1. clean β-Si$_{3}$N$_{4}$(10$\bar{1}$0) slab, surface N atom (bonded to 3 Si; 2.0 Å below the adsorbate-free surface's top heavy atom) beside reacted aniline (split into C6H6N (on Si) and H (on N)), at a coverage of 0.76/nm²: r2SCAN+rVV10 (remark: other products may be lower) shortest bond length N-Si 1.73 Å, longest bond length N-Si 1.76 Å